DFT results

Within HSE06, ZnBe3Te4 in P-43m is found to have a computed lowest direct bandgap of 2.71 eV.
Within HSE06, Ba2SrSn2O7 in I4/mmm is found to have a computed lowest direct bandgap of 4.23 eV.
MgS2 in Pnnm was studied in HSE06, where its computed lowest direct bandgap equals 3.04 eV.
CeP2O7 in Pca21 was studied in HSE06, where its computed lowest direct bandgap equals 3.34 eV.